First-principles data

| crystal | space group | case | theory | remark | result |
|---|---|---|---|---|---|
| BiSc2InN4 | P4/mmm | in the unit cell of YSc2InN4 | SevenNet-0 (machine-learned potential) | - | bulk modulus 204 GPa |
| SiGe | P3m1 | - | GFN1-xTB (tight binding) | - | elastic constant C33 151.0 GPa; elastic constant C44 29.41 GPa |
| Ga2Cu | P-3m1 | on the lattice of Al2Cu | PW91 | - | density of states within about 0.2 eV of the Fermi level 0.276 states/eV per atom; mean Fermi velocity 10.59 10⁵ m/s |
| Pd3Sn2Bi2 | Cm | external pressure of 9 GPa | LDA | - | density of states within about 0.2 eV of the Fermi level 0.355 states/eV per atom |
| W3VS8 | Imm2 | under uniaxial strain of -0.5% in the [100] direction | LDA | - | volume 16.5 Å³/atom |
| WMoSeTe3 | P3m1 | under +0.75% shear between [11-20] and [1-100] | HSE06@PBE | - | theoretical smallest direct gap 1.535 eV |
| La2LuAl3O9 | Cmmm | - | PBE | - | energy of formation -3.23 eV/atom |
| CoNi2Sn6 | I4/mmm | - | PBE | - | bulk modulus 79 GPa |
| Cd2Ga2O5 | P-3m1 | - | rev-vdW-DF2 | - | energy of formation -1.50 eV/atom |
| SiGe5N8 | Pm | biaxial ε_∥ = +2.4%, (001) plane | TPSS | - | mean electron mass 0.26 m_e |
| TaNbAsP | Imm2 | external pressure of 5 GPa | LDA | doubtful | mean Fermi velocity 3.325 10⁵ m/s |
| GeBiSb3Te7 | P3m1 | ε = -2.4% along [1-100], all other strain components zero | LDA | doubtful: the gap is so narrow that the bands may be crossed or inverted | theoretical band gap 0.06 eV |